We ran optB88-vdW//r2SCAN+rVV10 on the reaction Ru(dmbd)(CO)3 → C9H9O3Ru* + H* (by C-H scission; Ru(dmbd)(CO)3 = tricarbonyl(2,3-dimethylbutadiene)ruthenium) at a full inhibitor layer of ethanol (bound by EtOH → C2H5O* + ½ H2; 5.7 per nm²), less one molecule per cell, on bare Ru(0001) (1.57 nm² cell) (remark: not checked against measurements; the inhibitors move aside, over an unknown barrier) and found that its reaction energy (from the separated reactants to the adsorbed products) is 0.42 eV. We ran PBE0-D3(BJ)//ωB97X-D3(BJ) on gaseous ZnHCl (name: chlorohydridozinc) (remark: not checked against measurements) and found that its vertical ionization energy is 11.46 eV, its adiabatic ionization energy is 11.28 eV, its adiabatic electron affinity is 0.32 eV and its anion vertical detachment energy is 1.37 eV. When the reaction Al(Me-amd)(CH3)2* → Al(Me-amd)(CH3)* + CH3* on Rh(111) (Me-amd: N,N'-dimethylacetamidinate) is calculated with rev-vdW-DF2 (remark: this method missed its lab check), the activation barrier from the adsorbed reactant is 0.25 eV and the energy of the transition state relative to the gas-phase reactant is -2.24 eV. We ran r2SCAN+rVV10 on the (100) 180° domain wall in orthorhombic Pca21 ZrO2 (with the tetragonal pattern kept and the polar layers in register, at -3% biaxial strain across the polar axis) and found that its mean bond length of Zr (inside a domain) is 2.135 Å, its mean bond length of Zr (at the wall) is 2.131 Å and its mean bond length of Zr (at the moving wall's transition state) is 2.136 Å. When B bound to a monovacancy in Ti (titanium) in P63/mmc (vacancies in equilibrium, under 1 bar each of B2H6 and H2, if no compound forms) is calculated with r2SCAN (remark: not checked against measurements; beyond the dilute limit, so only a formal value), the log10 of the solubility in B atoms per host atom (400 °C) is 0.7 and the log10 of the solubility in B atoms per host atom (800 °C) is 3.0. When the chlorine–cadmium neutral-atom pair in isolation (lowest electronic state found, spin-unrestricted) is calculated with scalar-relativistic r2SCAN, the expectation value of S² (0.7 Å apart) is 0.75, the expectation value of S² (0.8 Å apart) is 0.75, the expectation value of S² (0.9 Å apart) is 0.75, the expectation value of S² (1 Å apart) is 0.76, the expectation value of S² (1.1 Å apart) is 0.76 and the expectation value of S² (1.2 Å apart) is 0.75. We ran B2GP-PLYP-D3(BJ)//ωB97X-D3(BJ) on the gas-phase dissociative electron attachment e⁻ + tmeda → CH3NCH2CH2N(CH3)2⁻ + CH3 (parent molecule: tetramethylethylenediamine) (remark: not checked against measurements) and found that its thermochemical threshold energy at 0 K is 2.47 eV. We ran ωB97X-D3(BJ) on gaseous ZrClBr2⁺ (singlet, cation of: dibromochlorozirconium) and found that its zero-point energy is 0.089 eV.